amorphous SiO₂ with 4.1×10¹⁴ OH/cm², reaction O-H* + Ru(C6H6)(chd) → O-Ru(C6H6)(chd·H)* (Ru(C6H6)(chd) = (benzene)(1,3-cyclohexadiene)ruthenium) at a full inhibitor layer of bis(dimethylamino)dimethylsilane (bound by SiMe2(NMe2)2 + H* → SiC4H12N* + C2H7N; 2.1 per nm²), less one molecule per cell,, slab cell with a surface area of 1.45 nm² | optB88-vdW//r2SCAN+rVV10 (remark: not checked against measurements; from a constrained structure, not a true saddle; one patch of a glass that a learned potential made; the reference layer relaxed to a lower form; the slab has a lower form) | saddle-point energy relative to the isolated reactants: 0.88 eV | ΔE‡ (from the adsorbed state): 1.98 eV | shift of the transition-state energy by the inhibitor, inhibited less uninhibited surface, each at its best site: 1.41 eV
clean Ru(0001) surface, reaction Ta(NMe2)5 → C10H29N5Ta* + H* (by C-H scission; Ta(NMe2)5 = pentakis(dimethylamido)tantalum) at a full inhibitor layer of butanethiol (bound by BuSH → C4H9S* + ½ H2; 5.7 per nm²), slab cell with a surface area of 1.57 nm² | r2SCAN+rVV10 (remark: not checked against measurements; a surface atom is drawn up, over an unknown barrier; from a constrained structure, not a true saddle) | saddle-point energy relative to the isolated reactants: 5.81 eV | ΔE‡ (from the adsorbed state): 6.50 eV | shift of the transition-state energy by the inhibitor, inhibited less uninhibited surface, each at its best site: 7.95 eV
amorphous Si3N4 with 4.3 NH2 and 4.3 NH per nm², reaction [C4H10N]H* + Hf(NMe2)4 → [C4H10N]Hf(NMe2)3* + HNMe2 (Hf(NMe2)4 = tetrakis(dimethylamido)hafnium) at a full inhibitor layer of butylamine (bound by BuNH2 → C4H11N*; 1.7 per nm²), less one molecule per cell,, 1.16 nm² cell | ωB97M-V//r2SCAN+rVV10 (remark: not checked against measurements; its edge-sharing tetrahedra may be unusually reactive; one patch of a glass that a learned potential made; the slab has a lower form) | saddle-point energy relative to the isolated reactants: -0.67 eV | ΔE‡ (from the adsorbed state): 1.12 eV | energy change of reaction from isolated reactants to adsorbed products: -1.69 eV | reaction energy from the separated reactants to the separated products: -0.17 eV